a (11-20)-oriented Ge$_3$RuSr surface (P6$_3$/mmc) (6.1 Å slab) was studied in DFT-HSE06, where its theoretical band-gap energy equals 0.00 eV.
Within DFT-r2SCAN, a (100)-oriented Al$_2$InPd$_8$ surface (C2/m) (12.9 Å slab) is found to have a theoretical band-gap energy of 0.00 eV.